Computed values

NaPd3B [P6/mmm] by hybrid DFT (HSE06) => bulk modulus B 116 GPa
rhombohedral Al5P2Sb3 [R3m], in the unit cell of Ga5P2Sb3 by PBE0-1/3 => calculated E_gap 2.23 eV